Simulation summary

| Compound | Symmetry | Method | Calculated minimum direct energy gap [eV] | Bandgap calculated with spin–orbit coupling (SOC) [eV] | Calculated spin-orbit-corrected direct band-gap energy [eV] |
|---|---|---|---|---|---|
| magnesium copper arsenide MgCuAs | P6_3mc | hybrid DFT (HSE06) | 0.32 | 0.23 | 0.25 |